Calculated properties

Crystal; Case; Functional; Remark; Bader charge on N in the ground state [e]; net Bader charge of the core-ionized nitrogen atom, core-hole charge included [e]; Bader electrons gained by the adsorbate upon core-hole creation (overestimates the charge transfer)
non-crystalline InGaZnO4 carrying 6.9 OH per nm² of surface; N atom (bonded to 3 C, and to Zn of the surface) of intact adsorbed (3-dimethylaminopropyl)dimethylindium, coverage 0.86 per nm²; r²SCAN on r²SCAN+rVV10 geometries; "one small patch, and a learned potential made the glass; the surface is metastable, as it has a lower form; partly dissociated, with a bond stretched by over 18%; a bond of the surface opens"; -1.10; -1.13; 0.17